Calculated properties

Compound, Case, Functional, Remark, Result
CCHCHCHCHC* + O* → CCHCHCCHC* + OH* step on the (10-11) surface of Ru, -, rev-vdW-DF2, -, "TS C···H distance (bond cleavage) 1.42 angstrom; hydrogen-oxygen distance in the activated complex (bond being formed) 1.32 angstrom; ν_imag of the transition state (magnitude, slab frozen) 1528 1/cm; net Bader charge of the adsorbate at the transition state -2.03 e; change in forward activation energy on including zero-point energy -0.12 eV"
"loss of one H atom from adsorbed CH2 to the Ir(111) surface, leaving CH* and H*, at a carbon precoverage of 3.9 atoms per nm²", slab area 1.03 × 10⁻¹⁴ cm² per cell, rev-vdW-DF2, the search may have missed a lower arrangement of the layer, "TS C···H distance (bond cleavage) 1.36 angstrom; ν_imag of the transition state (magnitude, slab frozen) 298 1/cm; net Bader charge of the adsorbate at the transition state -0.23 e; change in forward activation energy on including zero-point energy -0.13 eV"